| Compound | Case | Functional | Result |
|---|---|---|---|
| gaseous AsH2I | name: iodoarsine | ωB97M-V//ωB97X-D3(BJ) | arsenic 4p content of the orbital containing the added electron in the relaxed negative ion 62 %; iodine 5p content of the orbital containing the added electron in the relaxed negative ion 34 %; rms radius of the anion orbital holding the extra electron after geometry relaxation 2.4 angstrom |
| gaseous AsBr | name: arsenic monobromide | ωB97M-V//ωB97X-D3(BJ) | arsenic 4p content of the orbital containing the added electron in the relaxed negative ion 92 %; bromine 4p content of the orbital containing the added electron in the relaxed negative ion 6 %; rms radius of the anion orbital holding the extra electron after geometry relaxation 1.8 angstrom |
| gaseous AsH(CF3) | name: hydrido(trifluoromethyl)arsenic | ωB97M-V//ωB97X-D3(BJ) | arsenic 4p content of the orbital containing the added electron in the relaxed negative ion 93 %; rms radius of the anion orbital holding the extra electron after geometry relaxation 1.7 angstrom |
| gaseous AsH2 | name: arsenic dihydride | ωB97M-V//ωB97X-D3(BJ) | arsenic 4p content of the orbital containing the added electron in the relaxed negative ion 98 %; rms radius of the anion orbital holding the extra electron after geometry relaxation 1.8 angstrom |
| gaseous AsPhCl2 | name: dichloro(phenyl)arsine | ωB97M-V//ωB97X-D3(BJ) | arsenic 4p content of the orbital containing the added electron in the relaxed negative ion 73 %; chlorine 3p content of the orbital containing the added electron in the relaxed negative ion 15 %; carbon 2p content of the orbital containing the added electron in the relaxed negative ion 10 %; rms radius of the anion orbital holding the extra electron after geometry relaxation 2.0 angstrom |
| gaseous AsOBr | name: bromooxoarsenic | ωB97M-V//ωB97X-D3(BJ) | arsenic 4p content of the orbital containing the added electron in the relaxed negative ion 68 %; oxygen 2p content of the orbital containing the added electron in the relaxed negative ion 24 %; bromine 4p content of the orbital containing the added electron in the relaxed negative ion 5 %; rms radius of the anion orbital holding the extra electron after geometry relaxation 1.8 angstrom |
| gaseous As(SiH3)2 | name: bis(silyl)arsenic | ωB97M-V//ωB97X-D3(BJ) | arsenic 4p content of the orbital containing the added electron in the relaxed negative ion 84 %; hydrogen 1s content of the orbital containing the added electron in the relaxed negative ion 11 %; rms radius of the anion orbital holding the extra electron after geometry relaxation 1.9 angstrom |
| gaseous AsFBr2 | name: dibromofluoroarsine | ωB97M-V//ωB97X-D3(BJ) | arsenic 4p content of the orbital containing the added electron in the relaxed negative ion 72 %; bromine 4p content of the orbital containing the added electron in the relaxed negative ion 21 %; fluorine 2p content of the orbital containing the added electron in the relaxed negative ion 6 %; rms radius of the anion orbital holding the extra electron after geometry relaxation 1.9 angstrom |
| gaseous AsH | name: arsenic monohydride | ωB97M-V//ωB97X-D3(BJ) | arsenic 4p content of the orbital containing the added electron in the relaxed negative ion 98 %; rms radius of the anion orbital holding the extra electron after geometry relaxation 1.9 angstrom |